First-principles data

Task: estimate the DFT-r2SCAN result for tetragonal FrIF4 (space group I4/mcm).
Answer: volume 25.2 Å³/atom

Task: estimate the r2SCAN+rVV10 result for cubic Fr2AgScCl6 (space group Fm-3m).
Answer: volume 28.4 Å³/atom